Computed values

cation-codoped polar orthorhombic ZrO₂ containing Lu (12.5% of cation sites) and Nb (12.5% of cation sites), no applied stress, one SQS realization with cell contents Zr₂₄Lu₄Nb₄O₆₄ by HSE06 on r2SCAN+rVV10 geometries (remark: not checked against measurements) → calculated band gap E_g (counting any defect levels) 4.56 eV
Ca/Zr co-substituted wurtzite AlN with cation-site fractions of 8.33% Ca and 8.33% Zr, (0001) film, equibiaxial strain -3%, one SQS realization, cell contents Al₄₀Ca₄Zr₄N₄₈ by PBEsol (remark: the same calculation in HSE06 missed its lab check) → calculated band gap E_g (counting any defect levels) 2.24 eV
titanium-doped HfO₂ in the polar Pca2_1 phase, Ti on 9.38% of cation sites, 0 GPa, one Hf₂₉Ti₃O₆₄ quasirandom supercell, spatially uniform +P to −P switching, cross-plane oxygen motion through Pbcm by HSE06 on r2SCAN+rVV10 geometries → calculated band gap E_g (at the transition state) 4.65 eV
P21/c monoclinic phase of ZrO₂ with Gd dopants at 6.25% of cation sites and charge-neutralizing O vacancies at 1.56% of sites, polar-phase (111) in-plane lattice, ε_∥ = +2%, this phase in its lowest-energy epitaxial orientation, single quasirandom Zr₃₀Gd₂O₆₃ supercell by PBEsol (remark: not checked against measurements; 4f levels left out) → calculated band gap E_g (counting any defect levels) 3.62 eV